When ordered Al<sub>0.5</sub>Ga<sub>0.5</sub>PTe<sub>2</sub>Se<sub>2</sub> (#1) is calculated with HSE06, the mean nearest-neighbour (NN) distance of gallium for a coordination number of 4 is 2.540 angstrom.

When Cu4Al3GaTe8 (C2) is calculated with r2SCAN, the mean nearest-neighbour (NN) distance of gallium for a coordination number of 4 is 2.649 angstrom and the mean nearest-neighbour (NN) distance of aluminum for a coordination number of 4 is 2.639 angstrom.

We ran HSE06 on ordered Al<sub>0.75</sub>Ga<sub>0.25</sub>Sb<sub>0.5</sub>As<sub>0.5</sub> (#38) and found that its mean nearest-neighbour (NN) distance of gallium for a coordination number of 4 is 2.585 angstrom.

When ordered In<sub>0.4</sub>Al<sub>0.2</sub>Ga<sub>0.4</sub>As<sub>0.8</sub>Sb<sub>0.2</sub> (#8) is calculated with HSE06, the mean nearest-neighbour (NN) distance of gallium for a coordination number of 4 is 2.540 angstrom and the mean nearest-neighbour (NN) distance of aluminum for a coordination number of 4 is 2.527 angstrom.

When ordered Al<sub>0.25</sub>Ga<sub>0.75</sub>Te<sub>0.25</sub>Se<sub>0.25</sub>S<sub>0.5</sub> (#8) is calculated with r2SCAN+D3(BJ), the mean nearest-neighbour (NN) distance of gallium for a coordination number of 4 is 2.470 angstrom and the mean nearest-neighbour (NN) distance of aluminum for a coordination number of 4 is 2.374 angstrom.

We ran r2SCAN on Ba<sub>2</sub>Ag<sub>2</sub>Al<sub>2</sub>GaSn<sub>3</sub> (#5) and found that its mean nearest-neighbour (NN) distance of gallium for a coordination number of 4 is 2.734 angstrom and its mean nearest-neighbour (NN) distance of tin for a coordination number of 4 is 2.876 angstrom.

When InGa<sub>2</sub>Al<sub>2</sub>BAs<sub>6</sub> (#8) is calculated with HSE06, the mean nearest-neighbour (NN) distance of gallium for a coordination number of 4 is 2.459 angstrom and the mean nearest-neighbour (NN) distance of indium for a coordination number of 4 is 2.578 angstrom.

We ran HSE06+D3 on InAlGaSe3 (Cm) and found that its mean nearest-neighbour (NN) distance of gallium for a coordination number of 4 is 2.500 angstrom and its mean nearest-neighbour (NN) distance of aluminum for a coordination number of 4 is 2.473 angstrom.